Q: What does r2SCAN with HSE06 band edges give for Si_B in γ-LiBO₂?
A: The donor level (+/0) above Ev is 7.30 eV, the donor level (+/0) below Ec is 1.92 eV, the acceptor level (0/-) above Ev is 7.33 eV, the acceptor level (0/-) below Ec is 1.88 eV, the double acceptor level (-/2-) above Ev is 8.94 eV and the double acceptor level (-/2-) below Ec is 0.27 eV.

Task: estimate the DD-RSH-CAM result for Al_Hf in HfV₂O₇ (Pa3̄) (remark: further charges may be stable).
Answer: acceptor level (0/-) above Ev 2.37 eV and acceptor level (0/-) below Ec 3.71 eV

Q: What does DD-RSH-CAM give for V_Ag in Ag₂HgSiS₄ (Pmn2₁)?
A: The transition level (+/-) above Ev is 0.41 eV and the transition level (+/-) below Ec is 1.67 eV.

Q: What does r2SCAN with HSE06 band edges give for Sc_Sb in double perovskite Ba₂ScSbO₆?
A: The double acceptor level (-/2-) above Ev is 1.08 eV and the double acceptor level (-/2-) below Ec is 4.26 eV.

Task: estimate the r2SCAN with HSE06 band edges result for N_O in M'-YTaO₄ (Wyckoff position 4g (0.27, 0.44, 0.99)) (remark: further charges may be stable).
Answer: acceptor level (0/-) above Ev 1.93 eV and acceptor level (0/-) below Ec 3.74 eV

Q: What does r²SCAN give for Al on Y's site in cubic Y2O3 (Ia-3)?
A: The double donor level (2+/+) above Ev is -0.03 eV, the donor level (+/0) above Ev is 0.23 eV and the acceptor level (0/-) above Ev is 4.52 eV.

Task: estimate the r2SCAN with HSE06 band edges result for Nb_Y in fergusonite YNbO₄ (C2/c) (remark: further charges may be stable).
Answer: double donor level (2+/+) above Ev 3.23 eV, double donor level (2+/+) below Ec 2.01 eV, donor level (+/0) above Ev 4.03 eV and donor level (+/0) below Ec 1.21 eV

Task: estimate the HSE06 result for a nearest-neighbor P_Si–Sb_Si pair in diamond cubic Si.
Answer: double donor level (2+/+) above Ev 0.72 eV, double donor level (2+/+) below Ec 0.42 eV, donor level (+/0) above Ev 0.77 eV and donor level (+/0) below Ec 0.38 eV

Q: What does DD-RSH-CAM give for F_O in tetrabasic lead sulfate (Pb₅O₄(SO₄)) (atomic position 4e: 0.14, 0.67, 0.21)?
A: The transition level (+/-) above Ev is 3.65 eV and the transition level (+/-) below Ec is 0.61 eV.

Task: estimate the HSE06 result for Na_Sr in Sr₂MgH₆ (P3̄m1).
Answer: transition level (+/-) above Ev 1.33 eV and transition level (+/-) below Ec 2.39 eV

Task: estimate the HSE06 result for a nearest-neighbor C_O–Ca_Hf pair in baddeleyite-type HfO₂.
Answer: acceptor level (0/-) above Ev 3.45 eV, acceptor level (0/-) below Ec 2.24 eV, transition level (-/3-) above Ev 3.75 eV, transition level (-/3-) below Ec 1.94 eV, transition level (3-/4-) above Ev 4.08 eV and transition level (3-/4-) below Ec 1.60 eV

Task: estimate the HSE06 result for a nearest-neighbor Hf_Al–Mg_Al pair in θ-Al₂O₃ (C2/m).
Answer: donor level (+/0) above Ev 0.15 eV, donor level (+/0) below Ec 6.42 eV, acceptor level (0/-) above Ev 6.15 eV, acceptor level (0/-) below Ec 0.42 eV, double acceptor level (-/2-) above Ev 6.17 eV and double acceptor level (-/2-) below Ec 0.40 eV